Simulation summary

According to DFT-PBEsol, Ge₃O₄ [Pbam] has a Voigt–Reuss–Hill shear modulus of 32.75 GPa, a Hill Young's modulus EH of 85.42 GPa, a Poisson's ratio (Voigt–Reuss–Hill average) of 0.304, a longitudinal sound velocity vl (polycrystalline) of 4.731 km/s and an isotropic aggregate VS of 2.510 km/s.
At the MACE-MPA-0 (machine-learned potential) level, RhPt₅Al₄ [P4/mmm] shows a formation enthalpy of -0.80 eV atom⁻¹.
At the PET-OMAD-S (machine-learned potential) level, Cu₄GeSb₃ [Pm3̄m] shows a volume per atom of 18.4 A^3/atom.
At the DFT-r2SCAN level, InGa4AlN6 [P3] (-1% uniaxial strain along [0001]) shows a strong optical absorption onset E_onset at 10 μm⁻¹ of 3.810 eV, a R at 589 nm of 18.03 %, a n at 589 nm of 2.476, an optical extinction coefficient at a wavelength of 589 nm of 0.002, a n at 193 nm of 2.728 and an optical extinction coefficient at a wavelength of 193 nm of 1.096.
According to DFT-PBEsol, Ti2TaVN2 [P4mm] (-1.5% biaxial strain in the (100) plane) (remark: doubtful: two programs disagree under PBEsol) has an optical extinction coefficient at a wavelength of 589 nm of 3.262 and an optical extinction coefficient at a wavelength of 193 nm of 2.315.
At the rMS-RPBEl level, InBN₂ [P3m1] shows a volume per atom of 10.7 A^3/atom.
At the AM05 level, Pb2Hg2ZnTe5 [I-4m2] (remark: without LO-TO splitting) shows a maximum zone-center phonon frequency (no LO-TO splitting) of 166 cm⁻¹.
At the HISS+SOC level, Zr₃TiC₂Ga₂ [P3m1] (on the lattice of Zr3TiC2Sn2) shows a computed band gap of 0.00 eV.
At the DFT-r2SCAN level, YInCO [P6₃mc] shows a computed band gap of 1.44 eV.
According to DFT-r2SCAN, WSn₄C₅ [P3m1] has a mean density of states in a window of roughly ±0.2 eV centred on EF of 0.216 states/eV per atom.
According to DFT-PBEsol, Mn₂Al₅Ga [Pbam] (remark: not the ground state) has a formation enthalpy of -0.10 eV atom⁻¹.
At the DFT-r2SCAN level, KScTi₂O₆ [P4/mmm] (at 6 GPa) shows a computed band gap of 1.84 eV.
According to MACE-MPA-0 (machine-learned potential), Ba2CdB2O6 [R-3m] (remark: without LO-TO splitting) has a maximum zone-center phonon frequency (no LO-TO splitting) of 1143 cm⁻¹.
According to PBEsol+DMFT, NbS₂ [R3̄m] (+1.2% biaxial strain in the (0001) plane) has a largest local d moment surviving at long times in the paramagnet of 0.180 Bohr magnetons, a max. d-shell μ_inst of 1.675 Bohr magnetons and a mass enhancement factor of 1.130.
At the EAM (force field) level, Ta5Mo2 [C2/m] shows a lowest ω_opt(Γ) (< 0 if imaginary) of 82.65 cm⁻¹.
At the PET-OMat-S (machine-learned potential) level, PdCuSn₄ [P4/mmm] (+0.75% uniaxial strain along [001]) shows a volume per atom of 23.2 A^3/atom.